DFT results

According to PBE, for the best-conducting or the mean polarisation, Y₂MgSn₂ (P4/mbm, no. 127) (wavelength: 300, thickness: 10) has a lowest plasmon excitation energy (polarization-averaged or polarized along the best-conducting direction) of 12.96 eV.